DFT results

Compound & Space group & Case & Functional & Remark & Result \\
\hline
*N$_2$H$_4$ → *NH$_2$NH + *H on C$_6$H$_6$*-precovered Mo(110), 1.1 C$_6$H$_6$* nm⁻² & - & lateral cell area: 1.75 nm² & harmonic transition-state theory on r²SCAN+rVV10//rev-vdW-DF2 & the same calculation in rev-vdW-DF2 missed its lab check on clean surfaces' barriers & log₁₀ of the forward rate constant k$_f$ (s⁻¹) at 200 °C 9.6; log₁₀ of the forward rate constant k$_f$ (s⁻¹) at 300 °C 10.2; log₁₀ of the forward rate constant k$_f$ (s⁻¹) at 400 °C 10.6; log10 of the site-normalized backward rate constant in s⁻¹ at unit coverages, 300 °C -3.7 \\
Cu & Fm$\bar{3}$m, No. 225 & adsorbed Br* on the (100) facet, (9 $\bar{1}$ 1) vicinal without reconstruction, 11.4 Å wide terraces separated by steps running along [011], step-bound Br with 1-fold coordination to edge Cu, Br–Br spacing 7.6 Å along the step & GGA-PBEsol & not checked against measurements; on a coarse k-mesh; may be a saddle & relative energy (lowest-energy step site set to zero) 0.51 eV \\
beta-Ga2O3 & C2/m & vanadium (V, which isn't a vacancy) on Ga's site, charge 0, spin 1, on the Ga site with 6 O at a mean 2.00 Å, about Cs symmetry, nucleus: O with 2 Ga at 1.84 Å and 1 V at 1.95 Å, 1.95 Å from the atom with the most spin & r²SCAN on HSE06 geometries & - & e²qQ/h for ¹⁷O 4.67 MHz; net spin within the atom's Voronoi cell 0.005 electrons \\
hydroxylated hexagonal La2O3(0001), with 10.0 OH per nm² & - & surface O atom (bonded to H and 2 La; 0.1 Å above the adsorbate-free surface's top heavy atom) beside reacted HCOOH (split into CHO2 (on La) and H (on O)), coverage 0.83 per nm² & PBEsol ΔSCF on r²SCAN+rVV10 geometries & its lab check passed, but had no case like this; one of several forms of this termination; the surface is metastable, as it has a lower form; the substrate's O line converged slowly; other products may be lower; a little less sure, as it converged slowly & O 1s BE shift from the substrate signal 1.82 eV \\
amorphous InGaZnO$_4$ slab bearing 6.9 OH per square nanometer of surface & - & band of the O-H stretch of OH bonded to Ga and In (one mode per cell) at the reacting site after the step O-H* + O-SiH2(NHtBu)* → (O)2SiH2* + tBuNH2 (earlier: SiH2(NHtBu)2 binds at O-H and loses NHtBu as tBuNH2), A$_{cell}$ = 1.2 nm² & GGA-PBEsol & not checked against measurements; one small patch, and a learned potential made the glass; the product may have lower forms & IR intensity per cell with the field normal to the surface 13 km/mol \\
reaction Ir(hfac)(CO)2(g) + 5/2 CH3OH(g) → Ir(s) + 5/2 CHCF(g) + 2 CO2(g) + 5/2 HCHO(g) + 7/2 HF(g) & - & hfac: hexafluoroacetylacetonate & r²SCAN+rVV10//rev-vdW-DF2 & this method missed its lab check, putting depositions too far uphill & ΔE$_{rxn}$ (electronic) 8.50 eV; Gibbs free energy of reaction at 200 °C and 1 bar partial pressure of each gas 2.77 eV; Gibbs free energy of reaction at 300 °C and 1 bar partial pressure of each gas 1.70 eV; Gibbs free energy of reaction at 400 °C and 1 bar partial pressure of each gas 0.63 eV \\
OH-terminated m-HfO$_2$(001) (7.6 bridging OH nm⁻²) & - & Cl atom (bonded to Hf of the surface; accepting an H bond from O) of reacted AlCl3 (split into AlCl2 (on Hf and O) and Cl (on Hf)), adsorption density 0.95 nm⁻² & r²SCAN on r²SCAN+rVV10 geometries & other products may be lower & net Bader charge of the chlorine atom in the ground state -0.70 e; Bader charge on Cl in the core-hole state, including the charge of the hole 0.04 e; extra electrons in the adsorbate's Bader volumes with the core hole relative to the ground state (overestimate of charge transfer) 0.23 \\
low quartz (SiO$_2$) & - & Al$_{\mathrm{Si}}$-S$_{\mathrm{O}}$ pair, ground-state structure at each charge state q & HSE & not checked against measurements & relaxation volume in charge state -1 with the Fermi level at the valence band maximum 30.9 Å³; trace of the relaxation volume tensor for q = -1, E$_F$ at the CBM 14.0 Å³; gradient of formation energy against tensile biaxial strain, (001) plane, charge -1, p-type limit (E$_F$ at VBM) -123 meV/%; strain derivative of the defect formation energy for uniaxial stress along [100] (tensile strain positive), charge state -1, E$_F$ at the VBM, minimum over defect orientations -85 meV/%; upper limit over orientations of the formation energy vs. tensile strain slope, uniaxial stress along [100], charge -1, Fermi energy at the valence band edge -34 meV/% \\